Simulation summary

1. BeTe (space group F-43m), (111) intrinsic stacking fault, image separation of 46 Å: TASK on r²SCAN geometries (remark: not checked against measurements; a shift away from the gap comes only from the repetition) calculated band gap reduction -0.018 eV, valence band maximum relative to that of the perfect crystal 0.017 eV, conduction-band-edge shift with respect to the defect-free crystal, ΔE_CBM 0.035 eV